Calculated properties

compound  symmetry  functional  remark  result
C16H11F3N2O3  P-1  r2SCAN+rVV10  -  E_above_hull 363 meV atom⁻¹; cohesive energy (E_coh) 5.14 eV per atom; mass per unit volume 1.64 g/cc
Ho2In  P63/mmc  r²SCAN  4f moments left out  normalized volume derivative of the magnetic moment, (V/M)(dM/dV) 0.00; B 58.9 GPa
Ca3Mg12Rh4  P63/mmc  r²SCAN  -  average QTAIM atomic volume of Ca 15.9 Å^3; average QTAIM atomic volume of Mg 9.9 Å^3; average QTAIM atomic volume of Rh 57.0 Å^3
In3LaMg2  P63/mmc  r²SCAN  -  Fermi-level density of states 0.49 per eV per atom
Ga3IrTi2  P63/mmc  r²SCAN  -  normalized volume derivative of the magnetic moment, (V/M)(dM/dV) 2.73; B 139 GPa
F3Nb2O2  C2/c  r²SCAN  -  stiffness matrix element C46 -38.5 GPa
Cu2ScSn2  I4/mmm  r²SCAN  -  absorptive part of the interband relative permittivity at 0.5 eV 30; absorptive part of the interband relative permittivity at 0.75 eV 47; absorptive part of the interband relative permittivity at 1 eV 34; absorptive part of the interband relative permittivity at 1.25 eV 28; absorptive part of the interband relative permittivity at 1.5 eV 29; absorptive part of the interband relative permittivity at 2 eV 19
I2NbO  C2  r2SCAN+rVV10  -  hole DOS mass mdh 5.0 mₑ; hole effective density of states (Nv) at 300 K 2.8e+20 cm⁻³; energy separation between the two highest valence bands 0.09 eV